Computed values

r2SCAN+D3(BJ) run on C3H3BrO2 in Cmc2_1, No. 36, under 4 GPa pressure finished: onset of strong absorption (10 per μm) = 2.969 eV, reflectance at 589 nm = 13.93 %, refractive index at 589 nm = 2.191, extinction coefficient at 589 nm = 0.000, refractive index at 193 nm = 1.904, extinction coefficient at 193 nm = 0.796
HSE run on HfSn3S7Se in R3m, No. 160, -2.4% (0001) biaxial strain, out-of-plane dimension fixed finished: mean electron mass = 0.37 m_e
Stillinger-Weber (force field) run on cinnabar-type CdTe, strained +3% in shear between [11-20] and [1-100] finished: energy relative to the unstrained cell = 0.722 meV/atom, shear stress = 0.233 GPa
LDA run on C2H16Ga9N in P2_1, No. 4 (remark: doubtful: it includes the strain energy of another functional's geometry) finished: energy of formation = 0.10 eV/atom